formula  symmetry  system  method  remark  result
surface reaction Hf(NH2)F3(ads) → Hf(HF)(NH)F2(ads) on HfN(100) with Hf/N termination  -  -  r2SCAN+rVV10//rev-vdW-DF2  this method puts whole depositions too far uphill  energy of reaction with all species adsorbed separately 2.70 eV
GaN(0001) with 0.75 ML OH and 0.25 ML H2O on top Ga sites  -  recoil ejection of Ga(OH) from the surface, Ga(OH) launched as a whole with 11.01 eV along the outward normal, its Ga having 3 bonds to surface N and lying 2.34 Å below the outermost atom, 1.05 nm² surface cell, T = 0 K, single trajectory  r2SCAN molecular dynamics  -  surface-normal KE of Ga(OH) at 11.8 fs 9.45 eV; surface-normal KE of Ga(OH) at 22.3 fs 6.99 eV; surface-normal KE of Ga(OH) at 37.3 fs 4.03 eV; surface-normal KE of Ga(OH) at 56.8 fs 1.98 eV; surface-normal KE of Ga(OH) at 82.3 fs 1.49 eV; surface-normal KE of Ga(OH) at 112.3 fs 0.93 eV
amorphous In-Ga-Zn oxide (In:Ga:Zn = 1:1:4)  -  O atom (bonded to 1 In, 1 Ga and 2 Zn at 1.88 to 2.35 Å), defect-free, quenched sample 6  LAK on r2SCAN geometries  such values missed their lab check; a learned potential made the glass; the sign means little, as η is near 1  ¹⁷O quadrupolar coupling constant C_Q 2.94 MHz
clean InAs(001)-β2(2×4)  -  reaction AsH3(g) → AsH2* + H* (dissociative adsorption; AsH2 goes to the In atom and H to the As atom) at a threefold atom at the trench's edge and the dimer atom that it bears (bare In and bare As), slab model with a 2.96 nm² lateral cell  transition-state theory on RPBE//r2SCAN+rVV10  r2SCAN+rVV10 missed its lab check on barriers  log rate (base 10, s⁻¹ per free site) with the gas at 1 Torr as the initial state, at 400 °C -4.5; log rate (base 10, s⁻¹ per free site) with the gas at 1 Torr as the initial state, at 550 °C -3.2; log rate (base 10, s⁻¹ per free site) with the gas at 1 Torr as the initial state, at 700 °C -2.2
InAs:Ga (F-43m, N_Ga = 5.6×10²⁰ cm⁻³, 3.12% of In sites)  -  periodically arranged neutral impurities, cell dimensions from r2SCAN+rVV10 for the undoped crystal, no spin-orbit interaction  TASK on r2SCAN geometries  not checked against measurements  VBM shift upon doping, with host-core alignment -0.007 eV; retained spectral weight at the valence band maximum (VBM) 99 %; fraction of the valence band edge state on gallium 0.5 %; EC(doped) − EC(undoped) with the host cores aligned -0.036 eV; fraction of spectral weight preserved at the conduction band edge 99 %; Ga contribution to the conduction band minimum 2.5 %
W  Pm-3n  Zn migration by the interstitial mechanism  PBEsol on r2SCAN geometries  the same calculation in r2SCAN missed its lab check  height of the highest saddle point above the substitutional configuration of the diffusing atom 6.01 eV
O vacancy in amorphous Sn–Zn–O with a cation ratio Sn:Zn of 2:1  -  averaged over 3 O sites, each coordinated by 3 Sn  HSE  a learned potential made the glass; not checked against measurements  lowest single-step vacancy migration energy, charge state +2 0.45 eV
amorphous Ga2O3  -  O atom (bonded to 3 Ga; 3.59 Å from the defect) at an O vacancy holding one H (charge +1; as H on metal; the missing O was bonded to 3 Ga; nearest metals Ga at 1.7 Å, Ga at 2.1 Å, Ga at 2.3 Å, Ga at 3.3 Å and Ga at 3.3 Å)  r²SCAN  such values missed their lab check; a learned potential made the glass  ¹⁷O quadrupolar coupling constant C_Q 5.76 MHz; EFG asymmetry parameter η 0.29
regular Si-O bond near the HfO2/Si(001) interface  -  0.1 Å into the Si from interface 2, the lower (001) face of Si against HfO2, total charge 0, reaction: Si-O + H2 → Si-H + H-O  r²SCAN  one path at one site in one model; not checked against measurements  ΔE‡ (forward) 2.30 eV
4H-SiC  -  (O_C + N_C) complex, 4H polytype, charge -1, on the C site with 4 Si at 1.89 Å and the C site with 4 Si at 1.88 to 1.90 Å, atom: O with 2 Si at 1.64 to 1.66 Å, part of the defect  r²SCAN  -  ground-state Bader charge of O -1.67 e
hexagonal La2O3  P-3m1  interstitial H next to interstitial O, charge -1, at a 6-fold site of O, C2h symmetry, local vibrational mode: the 5th highest of 5, mostly of atoms other than the defect's H and O  r²SCAN  its lab check passed, but had no case like this; the structure may be metastable in r2SCAN; may lie within the host's longitudinal optical band  ω_harm 566 cm-1; ω_harm (¹⁶O→¹⁸O at defect O) 565 cm-1
gas-phase ion-pair formation e⁻ + MgCl(NEt2) → Mg(NEt2)⁺ (rearranged) + Cl⁻ + e⁻  -  -  CCSD(T)//ωB97X-D3(BJ)  not checked against measurements  thermodynamic threshold energy at 0 K 7.94 eV